A Ga atom (bonded to 4 O; 3.82 Å from the defect) at an O vacancy (charge +2; the missing O was bonded to 2 Ga and 1 Zn; nearest metals Zn at 1.9 Å, Ga at 2.1 Å, Ga at 2.7 Å, In at 3.6 Å and Ga at 3.8 Å) in non-crystalline InGaZnO4 was studied in LAK on r2SCAN geometries (remark: such values missed their lab check; a learned potential made the glass; includes a lasting rearrangement of the glass), where its nuclear quadrupole coupling constant C_Q of ⁷¹Ga equals -14.4 MHz.
A Ga atom (bonded to 5 O at 1.87 to 2.07 Å) in amorphous In-Ga oxide (In:Ga = 1:5) (defect-free, quenched sample 1) was studied in r2SCAN with semicore states (remark: such values missed their lab check; a learned potential made the glass), where its nuclear quadrupole coupling constant C_Q of ⁷¹Ga equals 13.7 MHz.
Within LAK on r2SCAN geometries, a Ga atom (bonded to 6 O at 1.90 to 2.20 Å) in amorphous Ga-Zn oxide (Ga:Zn = 2:1) (defect-free, quenched sample 2) (remark: such values missed their lab check; a learned potential made the glass) is found to have a nuclear quadrupole coupling constant C_Q of ⁷¹Ga of -18.2 MHz.
Within LAK on r2SCAN geometries, a Ga atom (bonded to 4 O at 1.80 to 1.86 Å) in a-In–Ga–Zn–O with cation ratio In:Ga:Zn = 5:1:3 (quenched structure 2, no defects) (remark: such values missed their lab check; a learned potential made the glass) is found to have a nuclear quadrupole coupling constant C_Q of ⁷¹Ga of 13.0 MHz.
A Ga atom (with a share of the trapped electrons; neighbours O at 1.85, 1.90 and 1.94 Å; nearest metal Ga at 2.54 Å; 1.61 Å from the defect) at an O vacancy (charge 0; the missing O was bonded to 1 In and 2 Ga; nearest metals Ga at 1.6 Å, Ga at 1.6 Å, In at 2.7 Å, Ga at 3.2 Å and Zn at 3.3 Å) in a-In–Ga–Zn–O with cation ratio In:Ga:Zn = 2:1:2 was studied in LAK on r2SCAN geometries (remark: such values missed their lab check; a learned potential made the glass), where its nuclear quadrupole coupling constant C_Q of ⁷¹Ga equals -21.7 MHz and its asymmetry parameter of the nuclear quadrupole interaction equals 0.61.
Within LAK on r2SCAN geometries, a Ga atom (with a share of the trapped electrons; neighbours O at 1.84, 1.96 and 2.04 Å; nearest metal In at 2.66 Å; 1.62 Å from the defect) at an O vacancy holding one H (charge -1; as H on metal; the missing O was bonded to 3 In and 1 Zn; nearest metals Ga at 1.6 Å, In at 1.7 Å, In at 2.4 Å, Zn at 3.0 Å and In at 3.6 Å) in a-In–Ga–Zn–O with cation ratio In:Ga:Zn = 2:1:1 (remark: such values missed their lab check; a learned potential made the glass; metals trap two of the electrons, and in HSE06 such forms are almost never as stable as charge +1) is found to have a nuclear quadrupole coupling constant C_Q of ⁷¹Ga of -26.9 MHz and an asymmetry parameter of the nuclear quadrupole interaction of 0.74.
Within r2SCAN, a Ga atom (bonded to 5 O; 2.45 Å from the defect) at interstitial H (charge -1; as a hydroxyl; nearest metals Ga at 2.4 Å, Ga at 2.7 Å, Ga at 3.6 Å, Ga at 3.7 Å and Ga at 3.7 Å) in non-crystalline Ga2O3 (remark: such values missed their lab check; a learned potential made the glass; metals trap two of the electrons, and in HSE06 such forms are almost never as stable as charge +1) is found to have a nuclear quadrupole coupling constant C_Q of ⁷¹Ga of 9.2 MHz and an asymmetry parameter of the nuclear quadrupole interaction of 0.64.
Within r2SCAN, a Ga atom (bonded to 5 O; 3.29 Å from the defect) at an O vacancy holding two H (charge 0; as two H on metals; the missing O was bonded to 1 In, 1 Ga and 2 Zn; nearest metals Zn at 1.7 Å, Ga at 1.9 Å, Zn at 2.3 Å, In at 2.4 Å and Zn at 3.5 Å) in a-In–Ga–Zn–O with cation ratio In:Ga:Zn = 1:3:2 (remark: such values missed their lab check; a learned potential made the glass) is found to have a nuclear quadrupole coupling constant C_Q of ⁷¹Ga of 8.9 MHz and an asymmetry parameter of the nuclear quadrupole interaction of 0.57.
Within HSE06 on r2SCAN geometries, a Ga atom (bonded to 5 O; 2.08 Å from the defect) at an O vacancy holding one H (charge +1; as H on metal; the missing O was bonded to 1 In and 3 Ga; nearest metals Ga at 2.1 Å, Ga at 2.1 Å, In at 2.2 Å, Ga at 2.4 Å and Ga at 3.2 Å) in amorphous In-Ga-O with In:Ga = 1:2 (remark: such values missed their lab check; a learned potential made the glass) is found to have a nuclear quadrupole coupling constant C_Q of ⁷¹Ga of 13.6 MHz.
Within LAK on r2SCAN geometries, a Ga atom (bonded to 4 O; 3.29 Å from the defect) at interstitial H (charge -1; as H on metal; nearest metals Zn at 1.7 Å, Ga at 1.9 Å, Ga at 2.5 Å, Ga at 2.8 Å and Zn at 3.1 Å) in a-In–Ga–Zn–O with cation ratio In:Ga:Zn = 1:2:1 (remark: such values missed their lab check; a learned potential made the glass; usually not the lowest form at this charge; includes a lasting rearrangement of the glass) is found to have a nuclear quadrupole coupling constant C_Q of ⁷¹Ga of -11.6 MHz.
A Ga atom (neighbours O at 1.89, 1.89, 1.93 and 1.97 Å; H at 1.65 Å; nearest metal Ga at 3.00 Å; 1.65 Å from the defect) at interstitial H (charge -1; as H on metal; nearest metals Ga at 1.7 Å, Ga at 2.2 Å, In at 2.3 Å, In at 2.9 Å and Ga at 3.1 Å) in amorphous In-Ga oxide (In:Ga = 1:1) was studied in r2SCAN (remark: such values missed their lab check; a learned potential made the glass; usually not the lowest form at this charge; includes a lasting rearrangement of the glass), where its nuclear quadrupole coupling constant C_Q of ⁷¹Ga equals 23.4 MHz and its asymmetry parameter of the nuclear quadrupole interaction equals 0.45.
A Ga atom (bonded to 5 O; 3.83 Å from the defect) at interstitial H (charge -1; as a hydroxyl; nearest metals Ga at 2.4 Å, In at 2.4 Å, Ga at 2.6 Å, Ga at 2.7 Å and Ga at 3.3 Å) in a-In–Ga–Zn–O with cation ratio In:Ga:Zn = 1:4:1 was studied in HSE06 on r2SCAN geometries (remark: such values missed their lab check; a learned potential made the glass; metals trap two of the electrons, and in HSE06 such forms are almost never as stable as charge +1; includes a lasting rearrangement of the glass), where its nuclear quadrupole coupling constant C_Q of ⁷¹Ga equals 23.8 MHz.